Q: What does harmonic transition-state theory on rev-vdW-DF2 give for the reaction RuCl2(CO)3* → RuCl2(CO)2* + CO* on Ru/Si-terminated CsCl-type RuSi(110) precovered with 5.1 Cl per nm² (0.97 nm² cell) (remark: this method missed its lab check on clean surfaces' barriers; the surface itself rearranges; an adsorbed state may be short-lived; the saddle has no imaginary mode on a rigid slab; the layer rearranges into a higher form than its reference, and a lower one may exist; may be too fast, as any rise to the separated fragments isn't counted)?
A: The log10 of the forward rate constant in s⁻¹ at 200 °C is 5.8, the log10 of the forward rate constant in s⁻¹ at 300 °C is 6.9 and the log10 of the forward rate constant in s⁻¹ at 400 °C is 7.7.

Q: What does harmonic transition-state theory on optB88-vdW//rev-vdW-DF2 give for the reaction AlF2* → AlF* + F* on Al-terminated D023-ZrAl3(110) (remark: the same calculation in rev-vdW-DF2 missed its lab check on barriers)?
A: The log10 of the forward rate constant in s⁻¹ at 200 °C is 7.1, the log10 of the forward rate constant in s⁻¹ at 300 °C is 8.2, the log10 of the forward rate constant in s⁻¹ at 400 °C is 8.9 and the log10 of the reverse rate constant in s⁻¹ at 300 °C, per site at unit coverages is 11.0.

Q: What does harmonic transition-state theory on optB88-vdW//rev-vdW-DF2 give for the reaction SiH3N(CH3)2* → SiH2N(CH3)2* + H* on Ni-terminated δ-Ni2Si(100) (axes b < a < c) precovered with 3.8 N(CH3)2 per nm² (slab cell with a surface area of 1.05 nm²) (remark: the same calculation in rev-vdW-DF2 missed its lab check on clean surfaces' barriers; the surface itself rearranges; the layer rearranges into a higher form than its reference, and a lower one may exist; may be too fast, as any rise to the separated fragments isn't counted)?
A: The log10 of the forward rate constant in s⁻¹ at 200 °C is 12.0, the log10 of the forward rate constant in s⁻¹ at 300 °C is 12.2, the log10 of the forward rate constant in s⁻¹ at 400 °C is 12.4 and the log10 of the reactive sticking coefficient at 300 °C, neglecting site blocking by the layer is 0.0.

Task: estimate the harmonic transition-state theory on rev-vdW-DF2 result for the reaction CH3CH2CHC* → CH3CHCHC* + H* on Mo/Si-terminated tetragonal MoSi2(110) (remark: this method missed its lab check on barriers).
Answer: log10 of the forward rate constant in s⁻¹ at 200 °C 7.2, log10 of the forward rate constant in s⁻¹ at 300 °C 8.1, log10 of the forward rate constant in s⁻¹ at 400 °C 8.8 and log10 of the reverse rate constant in s⁻¹ at 300 °C, per site at unit coverages 7.1